Computed values

At the PBEsol level, tetragonal CaRbCsCl4 in I4mm, No. 107 shows a me* of 0.43 m0. At the r2SCAN+D3(BJ) level, trigonal InGeBiS in P3m1, No. 156 shows a me* of 0.32 m0. According to PBEsol, Zn2HfO4 in Pbam has a me* of 0.30 m0. According to PBEsol, P2Te2O7 in C2/m (remark: doubtful) has a me* of 0.98 m0. According to r2SCAN, monoclinic ordered AlP0.25As0.75 in Pm, No. 6 (remark: doubtful) has a me* of 0.32 m0. At the PBEsol level, rhombohedral NbMg3SbO8 in R3m, No. 160 shows a me* of 0.37 m0. At the HSE06 level, tetragonal BeNaP in P4/nmm, No. 129 (remark: doubtful) shows a me* of 0.41 m0. At the HSE12s level, rhombohedral ordered Hg0.2Mg0.8S0.2Se0.8 in R3m, No. 160 shows a me* of 0.18 m0. At the PBEsol level, tetragonal ordered BeS0.8Te0.2 in I-4m2, No. 119 shows a me* of 0.39 m0. According to r2SCAN, orthorhombic AuLaS2 in Pmma, No. 51 (remark: doubtful: the gap is so narrow that the bands may be inverted) has a me* of 0.50 m0. At the r2SCAN level, Ga2SeTeS in Cc shows a me* of 0.19 m0. According to PBEsol, orthorhombic ordered Mg0.75Zn0.25Se in Amm2, No. 38 has a me* of 0.16 m0. At the optB86b-vdW level, monoclinic ordered AlSi0.5Ge0.5Te3 in Cm, No. 8 (remark: doubtful) shows a me* of 0.40 m0. According to vdW-DF2, monoclinic VLiNa2S2Se2 in P2, No. 3 has a me* of 2.34 m0. At the r2SCAN level, triclinic BiLi2RbBrCl5 in P1, No. 1 shows a me* of 1.11 m0. According to PBEsol, tetragonal Cs2SeI4 in I4/mmm, No. 139 has a me* of 0.51 m0.